Simulation summary

AlOCl on MoSe2 by r2SCAN+rVV10 with HSE06 band edges (remark: this method failed a lab check: barrier for holes) => ΔEv (bottom layer relative to the top layer) 3.29 eV
P4/nmm lithium hydroxide (001)/R-3c alumina(01-12) interface by r2SCAN+rVV10 => W_sep 1.68 J/m2, shortest interatomic distance across the interface 1.89 Å, interface dipole potential -3.37 eV
P-3m1 CaMg2Sb2(0001) deposited on F-43m gallium arsenide (111)A, coincidence cell 2 by r2SCAN+rVV10 with HSE06 band edges => ΔEv (film relative to the substrate) 0.0555 eV, ΔEc (film relative to the substrate) -0.0760 eV
Im-3m tungsten(100)/C2/c bismuth vanadate (010) interface by r2SCAN+rVV10 (remark: this method failed a lab check: work of separation) => W_sep 2.97 J/m2
Pb3Al on an a-HfO2 substrate by r²SCAN (remark: a learned potential made the glass; this method failed a lab check: effective work function on HfO₂) => effective gate work function φm,eff 3.75 eV
Fm-3m aluminum(100)/I-4 CZTSe(100) interface by r2SCAN+rVV10 => shortest interatomic distance across the interface 2.44 Å, interface dipole potential -0.288 eV
Cmce gallium(100)/Cmcm BaPd(010) interface by r2SCAN+rVV10 => W_sep 1.24 J/m2, shortest interatomic distance across the interface 2.52 Å, V_CPD 2.29 eV
I4/mmm WSi2(001) on Pnma SrV2O6(100) by r2SCAN+rVV10 (remark: this method failed a lab check: work of separation) => W_sep 0.837 J/m2
rhombohedral ScZrN2 (10-14) surface [R-3m, no. 166] by PET-MAD, on structures that it relaxed and DFT didn't (remark: on (10−14), with the saddle 0.47 eV below the gas) => Ea(H2O(g) dissociative adsorption, MLIP//MLIP) 0.00 eV
P42/mnm magnesium hydride (100)/P21/c Ag2SiS3(001) interface by r2SCAN+rVV10 => W_sep 0.650 J/m2, shortest interatomic distance across the interface 1.80 Å, interface dipole potential -0.226 eV
Fm-3m neodymium antimonide (100) deposited on Fm-3m magnesium oxide (100) by r2SCAN+rVV10 with HSE06 band edges (remark: this method failed a lab check: a barrier's change between two metals on one substrate; 4f levels left out) => electron injection barrier 3.46 eV, hole injection barrier 3.24 eV
Fm-3m calcium fluoride (110) deposited on P21/c lanthanum disilicate (011) by r2SCAN+rVV10 with HSE06 band edges => ΔEv (film relative to the substrate) -2.78 eV, ΔEc (film relative to the substrate) -0.233 eV
P21/c molybdenum dioxide (010)/F-43m aluminum phosphide (110) interface by r2SCAN+rVV10 => shortest interatomic distance across the interface 1.69 Å, interface dipole potential 0.706 eV
Cc copper germanium sulfide (010) deposited on P-1 In4Sn3O12(001) by r2SCAN+rVV10 with HSE06 band edges => ΔEv (film relative to the substrate) 2.57 eV, ΔEc (film relative to the substrate) 1.02 eV
Ccce AuSn4(010)/Pnma bismuth trifluoride (010) interface by r2SCAN+rVV10 => shortest interatomic distance across the interface 2.72 Å, interface dipole potential -0.448 eV
Pm-3m FeCo(110)/Pm-3m strontium titanate (110) interface by r2SCAN+rVV10 => shortest interatomic distance across the interface 2.07 Å, interface dipole potential 1.15 eV
ZnCdSe (Zn fraction 0.1875)/Zn0.375Cd0.25Mg0.375Se interface, coherently strained to (001)-oriented ZnTe by HSE06 + spin-orbit coupling => ΔEc (second layer relative to the first layer) 0.545 eV, ΔEv (first layer relative to the second layer) 0.171 eV, calculated Eg(first layer) 1.46 eV, calculated Eg(second layer) 2.17 eV
R-3c alumina(0001) deposited on R-3m strontium orthovanadate (0001) by r2SCAN+rVV10 with HSE06 band edges => ΔEv (film relative to the substrate) -0.336 eV, ΔEc (film relative to the substrate) 2.63 eV
R-3m diyttrium carbide (0001)/Fm-3m titanium carbide (100) interface, coincidence cell 2 by r2SCAN+rVV10 => W_sep 2.63 J/m2, shortest interatomic distance across the interface 2.54 Å, V_CPD -0.505 eV
R-3m sodium yttrium sulfide (0001)/P63/mmc BaAgP(0001) interface by r2SCAN+rVV10 => W_sep 1.26 J/m2, shortest interatomic distance across the interface 2.80 Å, interface dipole potential -0.824 eV
P63/mmc carbon(0001) deposited on R-3m RbLaS2(10-14), coincidence cell 2 by r2SCAN+rVV10 with HSE06 band edges (remark: this method failed a lab check: a barrier's change between two metals on one substrate) => electron injection barrier 2.70 eV, hole injection barrier 0.730 eV
Pm-3m YZn(110) on R-3m GaGeTe(0001) by r2SCAN+rVV10 with HSE06 band edges (remark: this method failed a lab check: a barrier's change between two metals on one substrate) => electron injection barrier 0.242 eV, hole injection barrier 0.561 eV
P63/mmc ruthenium(10-10)/P4/mmm Sr2Nb5O9(001) interface by r2SCAN+rVV10 => W_sep 2.66 J/m2, shortest interatomic distance across the interface 2.21 Å, V_CPD 1.87 eV
Fm-3m iridium(110)/P-3m1 lanthanum oxide (0001) interface by r2SCAN+rVV10 (remark: this method failed a lab check: work of separation) => W_sep 1.76 J/m2